{"compound": "hydroxylated monoclinic ZrO2(-111) surface carrying 4.5 bridging OH per nm²", "system": "ordered monolayer of the silanetriol C10H7F17O3Si (O-H* + R-Si(OH)3 → O-Si(OH)2R* + H2O, R = 1H,1H,2H,2H-perfluorodecyl), 2.25 molecules/nm², 1 per cell", "method": "r²SCAN+rVV10 on rev-vdW-DF2 geometries", "remark": "this kind of calculation missed its lab check; such changes were mostly too negative; the silanes aren't cross-linked; protons moved, so the layer isn't quite the equation's product; includes a rearrangement of the surface", "change in work function on coating (the step in the vacuum level, with no band bending) [eV]": 0.39}
{"compound": "clean Ni(111) single-crystal surface", "system": "ordered monolayer of the phosphonic acid C12H11O3P (R-PO(OH)2 → RPO3H* + ½ H2, R = biphenyl-4-yl), 3.85 molecules/nm², 2 per cell", "method": "BEEF-vdW on rev-vdW-DF2 geometries", "remark": "this kind of calculation missed its lab check; such changes were mostly too negative", "change in work function on coating [eV]": -1.83}
{"compound": "bare RuAl(110)", "system": "ordered monolayer of the phosphonic acid C2H7O3P (R-PO(OH)2 → RPO3H* + ½ H2, R = ethyl), 3.99 molecules per nm², 1 per cell", "method": "BEEF-vdW on rev-vdW-DF2 geometries", "remark": "this kind of calculation missed its lab check; r2SCAN+rVV10's magnetism here may be an artefact; such changes were mostly too negative", "change in work function on coating [eV]": -1.06}
{"compound": "clean rutile TiO2(110)", "system": "ordered monolayer of the phosphonic acid C2H7O3P (R-PO(OH)2 → RPO3H* + H*, R = ethyl, H* on a surface anion), 2.61 molecules/nm², 1 per cell", "method": "rev-vdW-DF2", "remark": "this kind of calculation missed its lab check; sensitive to the slab's thickness; such changes were mostly too negative", "change in work function on coating (the step in the vacuum level, with no band bending) [eV]": -1.46}
{"compound": "clean Mo(110) single-crystal surface", "system": "ordered monolayer of the carboxylic acid C11H5F17O2 (R-COOH → RCOO* + ½ H2, R = 1H,1H,2H,2H-perfluorodecyl), 2.86 molecules/nm², 1 per cell", "method": "rev-vdW-DF2", "remark": "this kind of calculation missed its lab check; such changes were mostly too negative; a carboxylate has bent over, and binds through its carbon too", "change in work function on coating [eV]": 0.20}
{"compound": "bare Al(111)", "system": "ordered monolayer of the amine C6H7N (R-NH2 → RNH2*, R = phenyl), 4.84 molecules per nm², 2 per cell", "method": "BEEF-vdW on rev-vdW-DF2 geometries", "remark": "this kind of calculation missed its lab check; such changes were mostly too negative; a thicker slab binds a little more weakly; not every molecule is bonded to the surface", "change in work function on coating [eV]": -1.52}
{"compound": "unpassivated (10-10) face of wurtzite ZnO", "system": "ordered monolayer of the carboxylic acid C19H38O2 (R-COOH → RCOO* + H*, R = octadecyl, H* on a surface anion), 3.98 molecules/nm², 2 per cell", "method": "optB88-vdW on rev-vdW-DF2 geometries", "remark": "this kind of calculation missed its lab check; such changes were mostly too negative", "change in work function on coating (the step in the vacuum level, with no band bending) [eV]": -0.66}
{"compound": "clean Au(111) single-crystal surface", "system": "ordered monolayer of the amine C4H11N (R-NH2 → RNH2*, R = butyl), 5.49 molecules/nm², 2 per cell", "method": "optB88-vdW on rev-vdW-DF2 geometries", "remark": "this kind of calculation missed its lab check; such changes were mostly too negative; noisy by about 0.05 eV; without the herringbone reconstruction; not every molecule is bonded to the surface", "change in work function on coating [eV]": -2.21}
{"compound": "clean MgO(100) surface", "system": "ordered monolayer of the carboxylic acid C11H5F17O2 (R-COOH → RCOO* + H*, R = 1H,1H,2H,2H-perfluorodecyl, H* on a surface anion), 3.79 molecules/nm², 2 per cell", "method": "rev-vdW-DF2", "remark": "this kind of calculation missed its lab check; such changes were mostly too negative", "change in work function on coating (the step in the vacuum level, with no band bending) [eV]": 2.83}
{"compound": "clean GaN(10-10) surface", "system": "ordered monolayer of the carboxylic acid C7H6O2 (R-COOH → RCOO* + H*, R = phenyl, H* on a surface anion), 4.06 molecules/nm², 2 per cell", "method": "rev-vdW-DF2", "remark": "this kind of calculation missed its lab check; such changes were mostly too negative", "change in work function on coating (the step in the vacuum level, with no band bending) [eV]": -1.29}
{"compound": "bare (1-102) surface of α-Al2O3", "system": "ordered monolayer of the alcohol C18H38O (R-OH → RO* + H*, R = octadecyl, H* on a surface anion), 2.74 molecules/nm², 2 per cell", "method": "rev-vdW-DF2", "remark": "this kind of calculation missed its lab check; such changes were mostly too negative", "change in work function on coating (the step in the vacuum level, with no band bending) [eV]": -0.61}
{"compound": "clean rutile SnO2(110)", "system": "ordered monolayer of the alcohol C8H18O (R-OH → RO* + H*, R = octyl, H* on a surface anion), 3.11 molecules/nm², 2 per cell", "method": "r²SCAN+rVV10 on rev-vdW-DF2 geometries", "remark": "this kind of calculation missed its lab check; sensitive to the slab's thickness; such changes were mostly too negative", "change in work function on coating (the step in the vacuum level, with no band bending) [eV]": -1.25}
{"compound": "bare Pt(111)", "system": "ordered monolayer of the phosphonic acid C12H11O3P (R-PO(OH)2 → RPO3H* + ½ H2, R = biphenyl-4-yl), 5 molecules per nm², 2 per cell", "method": "r²SCAN+rVV10 on rev-vdW-DF2 geometries", "remark": "this kind of calculation missed its lab check; such changes were mostly too negative; includes a rearrangement of the surface", "change in work function on coating [eV]": -2.71}
{"compound": "clean rutile GeO2(110)", "system": "ordered monolayer of the phosphonic acid C12H27O3P (R-PO(OH)2 → RPO3H* + H*, R = dodecyl, H* on a surface anion), 4.2 molecules/nm², 3 per cell", "method": "optB88-vdW on rev-vdW-DF2 geometries", "remark": "this kind of calculation missed its lab check; sensitive to the slab's thickness; such changes were mostly too negative; not every molecule is bonded to the surface; a proton has passed between the heads, so the equation gives their average form", "change in work function on coating (the step in the vacuum level, with no band bending) [eV]": -2.05}
{"compound": "clean Ta(110) single-crystal surface", "system": "ordered monolayer of the thiol C11H24OS (R-SH → RS* + ½ H2, R = 11-hydroxyundecyl), 5.21 molecules/nm², 2 per cell", "method": "BEEF-vdW on rev-vdW-DF2 geometries", "remark": "this kind of calculation missed its lab check; such changes were mostly too negative", "change in work function on coating [eV]": -1.86}
{"compound": "bare tetragonal SrTiO3(001), SrO-ended", "system": "ordered monolayer of the sulfonic acid C18H38O3S (R-SO3H → RSO3* + H*, R = octadecyl, H* on a surface anion), 4.95 molecules/nm², 3 per cell", "method": "rev-vdW-DF2", "remark": "this kind of calculation missed its lab check; such changes were mostly too negative", "change in work function on coating (the step in the vacuum level, with no band bending) [eV]": 1.95}
{"compound": "H–Si(110) (one H on each surface Si)", "system": "ordered monolayer of the alkyne C8H6 (Si-H* + R-C≡CH → Si-CH=CHR*, R = phenyl), 4.79 molecules/nm², 2 per cell", "method": "r²SCAN+rVV10 on rev-vdW-DF2 geometries", "remark": "this kind of calculation missed its lab check; such changes were mostly too negative", "change in work function on coating (the step in the vacuum level, with no band bending) [eV]": -1.00}
{"compound": "bare WC(0001), ending in W", "system": "ordered monolayer of the amine C18H39N (R-NH2 → RNH2*, R = octadecyl), 5.47 molecules per nm², 2 per cell", "method": "rev-vdW-DF2", "remark": "this kind of calculation missed its lab check; such changes were mostly too negative", "change in work function on coating [eV]": -3.06}
{"compound": "uncoated W2N(001) in the tetragonal β-Mo2N structure type", "system": "ordered monolayer of the phosphonic acid C18H39O3P (R-PO(OH)2 → RPO3H* + ½ H2, R = octadecyl), 3.64 molecules/nm², 2 per cell", "method": "BEEF-vdW on rev-vdW-DF2 geometries", "remark": "this kind of calculation missed its lab check; such changes were mostly too negative", "change in work function on coating [eV]": -1.83}
{"compound": "clean Ti(0001) single-crystal surface", "system": "ordered monolayer of the thiol C6H6S (R-SH → RS* + ½ H2, R = phenyl), 4.49 molecules/nm², 2 per cell", "method": "BEEF-vdW on rev-vdW-DF2 geometries", "remark": "this kind of calculation missed its lab check; r2SCAN+rVV10's magnetism here may be an artefact; such changes were mostly too negative; a ring has leant over, and binds through its carbons; without spin, though the layer may be magnetic", "change in work function on coating [eV]": -1.55}
{"compound": "clean AlN(10-10) surface", "system": "ordered monolayer of the phosphonic acid C12H27O3P (R-PO(OH)2 → RPO3H* + H*, R = dodecyl, H* on a surface anion), 4.32 molecules/nm², 2 per cell", "method": "BEEF-vdW on rev-vdW-DF2 geometries", "remark": "this kind of calculation missed its lab check; such changes were mostly too negative; protons moved, so the layer isn't quite the equation's product; the molecules pull a cation off the surface, and may etch it", "change in work function on coating (the step in the vacuum level, with no band bending) [eV]": -0.60}
{"compound": "bare monoclinic HfO2(001)", "system": "ordered monolayer of the thiol C6H5F9S (R-SH → RS* + H*, R = 1H,1H,2H,2H-perfluorohexyl, H* on a surface anion), 1.9 molecules per nm², 1 per cell", "method": "rev-vdW-DF2", "remark": "this kind of calculation missed its lab check; such changes were mostly too negative; the surface may rebuild to a lower form; includes a rearrangement of the surface", "change in work function on coating (the step in the vacuum level, with no band bending) [eV]": -0.15}
{"compound": "clean β-Ga2O3(010) slab", "system": "ordered monolayer of the amine C8H19N (R-NH2 → RNH2*, R = octyl), 2.91 molecules/nm², 2 per cell", "method": "BEEF-vdW on rev-vdW-DF2 geometries", "remark": "this kind of calculation missed its lab check; such changes were mostly too negative; includes a rearrangement of the surface", "change in work function on coating (the step in the vacuum level, with no band bending) [eV]": -1.64}
{"compound": "clean Ag(111) single-crystal surface", "system": "ordered monolayer of the thiol C11H22S (R-SH → RS* + ½ H2, R = undec-10-enyl), 3.97 molecules/nm², 2 per cell", "method": "BEEF-vdW on rev-vdW-DF2 geometries", "remark": "this kind of calculation missed its lab check; without the metal adatoms that real thiolates bind; such changes were mostly too negative", "change in work function on coating [eV]": -0.23}